Computed values

N12 gives the neutral point defect V<sub>Ga</sub> (site 1 of 2) in ordered Ga<sub>0.4</sub>Al<sub>0.6</sub>N [R3m, rhombohedral] (40-atom cell, μ<sub>i</sub> = μ<sub>i</sub>(pure element)) (remark: doubtful: it includes the strain energy of another functional's geometry) a defect formation energy of 6.87 eV. PET-OMAD-S (machine-learned potential) gives SrCdNi<sub>6</sub>O<sub>8</sub> [Pm-3, cubic] a bulk modulus of 192 GPa. rev-vdW-DF2 predicts that BaIrRh<sub>2</sub>In<sub>4</sub> [C2/m, monoclinic] has a calculated band gap of 0.00 eV. MACE-MPA-0 (machine-learned potential) gives ordered SrMg<sub>0.25</sub>Zn<sub>0.75</sub> [I4/mmm, tetragonal] a volume of 31.8 Å³/atom. r²SCAN gives Sb substituting for Te (site 3 of 3) in Pb5CdSe3Te3 [P3m1] (1 in 12) a calculated widest gap near the Fermi level of 0.765 eV and a calculated gap between filled and empty levels of 0.000 eV. r²SCAN gives a neutral Au interstitial in WAs2 [C2/m] (36-atom cell, W-rich) a defect formation energy of 4.86 eV. GGA-PBEsol predicts that the (11-20) surface of Cr<sub>2</sub>SbTe<sub>6</sub> [P-31m, trigonal] (film 7.0 angstroms in thickness) (remark: not the ground state) has a surface energy of 0.53 J/m2. optB86b-vdW predicts that the point defect Fe<sub>Co</sub> (site 4 of 4) in CoCu [P3m1, trigonal] (doped with 25% iron) has a density of states within about 0.4 eV of the Fermi level of 0.834 states/eV per atom, a spin polarisation near the Fermi level of -29.97 %, a net spin moment of the cell of 6.827 μB and a largest spin moment on one atom of 2.210 μB. GGA-PBEsol predicts that Al<sub>4</sub>Co<sub>4</sub>Ni<sub>4</sub>Cu<sub>3</sub>Ag [Immm, orthorhombic] has a mean distance from Ag to its 12 nearest neighbours of 2.591 Å. r²SCAN predicts that the (10-10) surface of RuRh [P-3m1, trigonal] (film 9.3 angstroms in thickness) has a surface energy of 2.82 J/m2. EAM (force field) predicts that the (110) surface of Co3Pt2Al [P4/mmm] (7.6 Å film) has a surface energy of 2.16 J/m2. GGA-PBEsol predicts that BaMgAg [Fmmm, orthorhombic] has a volume of 30.1 Å³/atom.